Computed values

1. YOI (P4/nmm), on the lattice of PuOI: rVV10 calculated band-gap energy 3.24 eV
2. BaSrCo4P8 (P4/mmm), +3% biaxial strain in the (001) plane, other dimensions held: LDA (remark: doubtful) E$_{strain}$ 24.90 meV per atom
3. Cd$_3$ZnSe$_4$ (P$\bar{4}$3m): GGA-PBEsol calculated band-gap energy 0.62 eV
4. TiS2 (P63/mmc): LDA (remark: doubtful: it includes the strain energy of another functional's geometry) energy relative to the C2/m phase -32.43 meV per atom
5. Re3FePdNi3 (P4mm), on the lattice of Co3FePdNi3: r²SCAN density of electronic states g(E) within roughly 0.2 eV on either side of the Fermi level 0.802 states/eV per atom, spin polarisation of the electronic states near the Fermi level -9.01 %, largest on-site spin moment 2.845 μ_B
6. Cd$_2$TaN$_3$ (C2/m): r²SCAN (remark: doubtful) conduction-band effective mass 0.84 m_0
7. RbMgNaTe2 (I-4m2): PET-MAD-S 1.6 (machine-learned potential) C$_{44}$ 3.62 GPa, ν$_H$ 0.302, polycrystalline longitudinal elastic wave velocity v$_l$ 2.776 km/s, polycrystalline transverse sound velocity 1.477 km/s, Debye temperature (elastic) 150.5 K
8. C$_5$H$_{14}$ClN$_3$ (P2$_1$/c), 8 GPa: HSE06+D3 longest center-to-vertex distance in the Cl coordination polyhedron 2.191 Å, volume change -24.05 %
9. Cr4Mo3 (C2/m): GGA-PBEsol (remark: doubtful: two programs disagree under PBEsol) imaginary part of the refractive index at 589 nm 4.318, imaginary part of the refractive index at 193 nm 2.663
10. KTaN$_2$ (Fd$\bar{3}$m): GGA-PBEsol mean atomic volume 21.5 A^3/atom
11. V$_2$Hf$_2$S$_5$Se$_3$ (Pm): HSE06+D3(BJ) calculated band-gap energy 0.00 eV
12. C$_6$H$_4$N$_2$Se (P2$_1$/c), 1.5 GPa: r²SCAN+D3(BJ) (remark: doubtful: two programs disagree under rVV10) conduction-band effective mass 2.54 m_0
13. TiInF6 (R-3m): optPBE-vdW density of electronic states g(E) within roughly 0.2 eV on either side of the Fermi level 0.419 states/eV per atom, largest on-site spin moment 0.000 μ_B
14. Si2Ge3 (R3m), at 1.5 GPa: TM calculated minimum direct energy gap 0.906 eV
15. NiHg$_3$ (Pm$\bar{3}$m): GGA-PBEsol C$_{44}$ 15.59 GPa, ν$_H$ 0.433, polycrystalline longitudinal elastic wave velocity v$_l$ 2.799 km/s, polycrystalline transverse sound velocity 0.962 km/s, Debye temperature (elastic) 123.8 K
16. Pb$_2$SnTiO$_6$ (P4/mmm): SevenNet-0+D3(BJ) (machine-learned potential) heat of formation -1.94 eV per atom